First-principles data

## cubic cesium lead bromide in Pm-3m, #221
HSE06 results
calculated least direct gap: 2.26 eV

## H5NaO6P2 in Cc, #9
r2SCAN results
density: 2.16 g/cm³
energy above competing phases: 7 meV/atom
cohesive energy: 4.17 eV/atom

## SrMgF4 (strontium magnesium fluoride) in C2/c, #15, compare: mixture
BEEF-vdW against the same mixture relaxed again results
energy in BEEF-vdW above the mixture of its competing phases: 38 meV per atom

## LaScO3 in Imma
r²SCAN+rVV10 results
magnetic moment: 0.00 μB per atom